formula & space group & method & result \\
\hline
trigonal Rb$_3$NpTi$_2$O$_8$ (rubidium neptunium titanium oxide) & P$\bar{3}$m1, no. 164 & r2SCAN & m$_e$* 3.30 mₑ \\
monoclinic Na$_2$UTiS$_4$ (sodium uranium titanium sulfide) & P2/m, no. 10 & HSE06 & computed E$_g$ (direct) 1.20 eV \\
Sr3In2Sn3 & Cmcm & r2SCAN & L* 79; CIELAB red-green coordinate a* -1; CIELAB yellow-blue coordinate b* -2; CIE 1976 a,b chroma 3 \\
Ca3CuGa3Ge2 & P-62m & r2SCAN & mean Bader basin volume V$_{Bader}$ of Ca 13.6 Å^3; mean Bader basin volume V$_{Bader}$ of Cu 19.2 Å^3; mean Bader basin volume V$_{Bader}$ of Ga 21.3 Å^3; mean Bader basin volume V$_{Bader}$ of Ge 28.7 Å^3 \\